clean Ru(0001) surface, reaction Ru(chd)(CO)3 → Ru(chd)(CO)2* + CO* (Ru(chd)(CO)3 = tricarbonyl(1,3-cyclohexadiene)ruthenium), 10 Pa gas pressure, 1.01 nm² cell | transition-state theory on rev-vdW-DF2//r2SCAN+rVV10 (remark: this method missed its lab check on sticking probabilities) | Arrhenius activation energy of the reaction from the adsorbed state (250 °C) 0.15 eV | log10 of the rate constant of the reaction from the adsorbed state in s⁻¹ (250 °C) 11.6 | log10 of the reverse rate constant in s⁻¹ (250 °C) 4.8 | log10 of the reaction probability per collision (250 °C) 0.0